First-principles data

DFT-PBEsol predicts that Sc₂InN₃ (space group P3̄m1) has a lowest zone-center optical phonon frequency (negative if imaginary) of 119.4 cm^-1, an orientation-averaged phonon thermal conductivity at 300 K of 11.96 W/(m·K), an in-plane (⊥ c) lattice thermal conductivity at 300 K of 13.53 W/(m·K) and a lattice thermal conductivity (κxx + κyy + κzz)/3 at 300 K with one isotope per element of 11.97 W/(m·K).

DFT-PBEsol predicts that ordered Hg₀.₅Zn₀.₅Se (space group P3m1) has a heat of formation of -0.40 eV/atom.